Formula	Space group	Case	Functional	Result	measured
TiNbTaAl5	P4/mmm	-	DFT (PBEsol)	bulk modulus B 132 GPa	-
CuAu-ordered GaAlAs2	P-4m2	+1.6% uniaxial strain along [001], other dimensions held	GFN1-xTB (tight binding)	strain-induced change in total energy 1.546 meV atom⁻¹; uniaxial stress (+ tensile, − compressive) 1.338 GPa	-
intermetallic LaZn	Pm3̄m, #221	under 6 GPa	DFT (PBE)	N(E) within ~0.2 eV of E_F 0.945 states/eV per atom; average v_F 4.632 10⁵ m/s	-
V2AlC MAX phase	P63/mmc	at 9 GPa	DFT (PBEsol)	electrical resistivity at 300 K 15 μΩ·cm	V2AlC (211 MAX phase, P63/mmc) at ambient pressure: resistivity 25 μΩ cm (300 K)
L12 TiPd3	Pm-3m	-	r2SCAN meta-GGA	N(E) within ~0.2 eV of E_F 0.495 states/eV per atom; average v_F 2.269 10⁵ m/s	-
rock-salt MgSe	Fm-3m	-	GW (G₀W₀@PBE)	theoretical minimum direct band gap 3.913 eV	MgSe (zinc blende, F-43m): band gap 4.05 eV (300 K)
hcp elemental lithium	P6₃/mmc, #194	uniaxially strained by +3% along [0001]	revPBE+D3(BJ)	basal-plane ρλ 8.366 10⁻¹⁶ Ω m²; c-axis resistivity scaling figure of merit (ρ_0λ) 9.994 10⁻¹⁶ Ω m²	-
chalcopyrite silver gallium ditelluride	-	-	DFT (PBE)	theoretical band gap 0.2 eV	band gap 1.32 eV (chalcopyrite, 298 K, direct)